rhombohedral Sb (space group R-3m), (11-20) surface, 17.5 Å film by LDA => work function Φ 4.63 eV [expt.: Sb (R-3m): work function = 4.56 eV (mean of literature values, surface cleanliness less certain)]
Ag2Nb2N3F3 (space group C2), Co substituting for Ag (next to 3 F and 2 N), 12.5% Co by r2SCAN+rVV10 => net spin magnetisation per cell 2 μ_B, maximum spin magnetic moment on a single atom 1.897 μ_B
RbMgH3 (space group Pm-3m) by LDA => volume per atom 12.9 A^3/atom
MoAl₅ (space group #182), neutral Al-site vacancy (site 2 of 3), 48-atom supercell, Al-rich conditions by PBEsol (remark: doubtful) => ΔEf 2.00 eV
Ge₃Si₇ (space group #8), B replacing Si (site 2 of 7), 1 of 21 replaced by PBEsol => theoretical max. energy gap near EF 0.382 eV, theoretical ε(lowest unoccupied) − ε(highest occupied) 0.000 eV [expt.: Si0.70Ge0.30 (alloy, amorphous): optical gap = 1.5 eV (film, hydrogenated (a-Si1-xGex:H))]
Zn₄Se₂TeS(100) (space group #121), 8.5 Å thick layer by HSE06@PBE => ionization potential (IP) 4.97 eV
Ag5NiSn2 (space group Pmm2), Ge substituting for Sn (site 2 of 2), 25% Ge by r2SCAN => density of electronic states g(E) within roughly 0.4 eV on either side of the Fermi level 0.300 states/eV per atom
2H-GaAs(101̄0), 13.9 Å thick layer by LDA => ionization potential (IP) 4.92 eV [expt.: GaAs (F-43m): ionisation energy = 5.5 eV (sum of gap and electron affinity)]